DFT results

regular Si-O bond near the interface of nitrided SiO2 on Si0.75Ge0.25(110) strained to Si, 0.0 Å into the amorphous SiO2 from interface 1, total charge 0, reaction: among the atoms of Si-O + H2, a step that breaks H-H and forms Si-H and O-H
functional: RPBE
remark: one path at one site in one model; a more direct path may be much lower; not checked against measurements
forward barrier: 1.73 eV
reverse barrier: 0.50 eV